DFT results

Q: What does HSE06+D3(BJ)//r2SCAN+rVV10 give for Ti_2 adsorbed on 4H-SiC(0001) precovered with 1 ML of H (one atop each topmost Si) (lowest energy found, reactions with the surface allowed) (remark: the same calculation in r2SCAN+rVV10 missed its lab check; it reacts with the surface, and a lower structure may well be missing)?
A: The binding energy per atom relative to isolated adatoms (positive = bound) is 0.91 eV.

Q: What does r2SCAN give for a Zn atom (bonded to 4 O; 3.37 Å from the defect) at an O vacancy (charge +2; the missing O was bonded to 3 Ga; nearest metals Ga at 2.5 Å, Ga at 3.3 Å, Zn at 3.3 Å, Zn at 3.4 Å and Ga at 3.5 Å) in amorphous Ga-Zn oxide (Ga:Zn = 2:1) (remark: such values missed their lab check; a learned potential made the glass; includes a lasting rearrangement of the glass; the sign means little, as η is near 1)?
A: The ⁶⁷Zn NQCC (C_Q) is -15.2 MHz and the quadrupolar asymmetry parameter η<sub>Q</sub> is 0.90.

Task: estimate the optB88-vdW//rev-vdW-DF2 result for W(CH<sub>3</sub>)/CH-covered tetragonal WSi<sub>2</sub>(112) (Si-terminated, 4.8 CH/nm²) (supercell area of 1.24 nm²) (remark: the same calculation in rev-vdW-DF2 missed its lab check on clean surfaces; the surface itself rearranges).
Answer: formation energy relative to W(s), CH<sub>4</sub>(g) and H<sub>2</sub>(g) 0.81 eV and adsorption energy relative to that on the clean surface (positive = destabilized) -0.14 eV

Q: What does r2SCAN on r2SCAN+rVV10 geometries give for the adsorbed product of the step O-WCl3(OH)* + H2O → O-WCl2(OH)2* + HCl (earlier: WCl5 binds at O-H and loses Cl as HCl, then H2O replaces the grafted group's Cl with OH, releasing HCl) on α-cristobalite SiO<sub>2</sub>(101) surface with 4.9 single silanol groups per nm² (adsorbate coverage of 0.61 per nm²) (remark: the product may have lower forms)?
A: The change in vacuum level on adsorption (after minus before) is 0.23 eV.